r²SCAN+rVV10 predicts that 4H-SiC(0001), with one H on each top Si atom, after adsorbing 2.0 O per nm² (0.98 nm² supercell) (remark: a rebuilt layer, which a real surface needn't reach; from a provisional projection; on the hexagonally stacked one of this polytype's two terraces) has a mean ICOHP of the intact back bonds to C before the modification (surface Si bonded to 1 O of the added atoms) of -7.02 eV and a mean ICOHP of the intact back bonds to C after the modification (surface Si bonded to 1 O of the added atoms) of -7.28 eV.